Computed values

crystal; case; theory; remark; result
bare Si0.5Ge0.5(100), with buckled dimers (p(2×2)); "F atom (in F5W; bonded to W, and to Si of the surface) of reacted WF6 (split into F5W (on Ge and Si) and F (on Si)), coverage 0.82 per nm²"; r²SCAN+rVV10; "one random arrangement of the alloy; other products may be lower"; "F–W bond length 2.23 angstrom; d(F–Si_surf) 1.73 angstrom; z − z(top heavy atom of the adsorbate-free surface) 0.9 angstrom"
β-Si3N4(0001) with 6.0 NH2 and 6.0 NH per nm²; "etch step (*N)2(*NH)SiF + HF(g) + H2O(g) → (*N)2SiF2···*NH2 + H2O(g) (HF adding across the Si-N back bond (to *NH), with H2O as the proton's relay; biaxially strained by -4%), 1.38 nm² cell"; r²SCAN+rVV10; not checked against measurements; E(slab with both reactants co-adsorbed) − E(slab) − ΣE(isolated molecules) -1.47 eV
O vacancy near the interface of SiO2 with the polar basal-plane faces of 4H-SiC, model 3; 1.9 Å into the amorphous SiO2 from interface 1, the Si face, (0001), of 4H-SiC against SiO2, total charge 0, reaction: Si-Si + H2 → Si-H + H-Si; HSE06 hybrid DFT; "one path at one site in one model; the reactants have a lower arrangement; not checked against measurements"; formation energy of the initial state from the neutral site and gas-phase H2 0.13 eV
diamond (carbon); rhodium on a lattice site, charge 0, spin 1/2, about C3v symmetry, nucleus: C with 4 C at 1.49 to 1.56 Å and 1 Rh at 2.49 Å, 1.49 Å from the atom with the most spin, mean of 3 alike; r²SCAN on HSE06 geometries; -; Voronoi atomic spin population ρ -0.001 electrons
F on O's site in amorphous In-Ga-Zn oxide (In:Ga:Zn = 1:1:2); at an O site originally bonded to Ga at 1.79 Å, Ga at 1.85 Å, Zn at 1.94 Å; HSE06 hybrid DFT; "a learned potential made the glass; not checked against measurements; one site in one model; it settled at another place or with other bonds"; Fermi level, counted upwards from the conduction band minimum, at which the ion takes two electrons and parts into a neutral O vacancy and a distant ion (charge +1) 0.17 eV
diamond cubic silicon; complex of boron on a lattice site and bismuth on a lattice site, in its lowest form at each charge; HSE06 hybrid DFT; -; "algebraically smallest eigenvalue of Pij, the elastic dipole tensor, in the 0 charge state (positive if the crystal expands) -1.8 eV; P2 (q = 0), elastic dipole tensor eigenvalue with P1 ≤ P2 ≤ P3 (positive for expansion) -1.8 eV; P1 in the 0 charge state (elastic dipole principal values ordered P1 ≥ P2 ≥ P3, positive for dilatation of the crystal) 0.3 eV"
uncovered (0001) face of cobalt; "surface Co atom (bonded to 9 Co, and to Ge of the adsorbate; level with the adsorbate-free surface's top heavy atom; one of 2 alike) beside reacted GeCl4 (split into Ge (on Co) and 4 × Cl (on Co)), coverage 1.19 per nm²"; RPBE ΔSCF on r²SCAN+rVV10 geometries; "its lab check passed, but had no case like this; other products may be lower; about the mean of a spin-split line"; cobalt 2p3/2 core-electron binding energy shift (ΔCEBE) from the same level in the substrate -0.11 eV
a-InGaZnO (In:Ga:Zn = 3:2:1); O atom (bonded to 3 In and 1 Ga at 1.79 to 2.59 Å), defect-free, quenched sample 4; LAK on r²SCAN geometries; "such values missed their lab check; a learned potential made the glass"; ¹⁷O NMR quadrupolar coupling parameter C_Q -2.96 MHz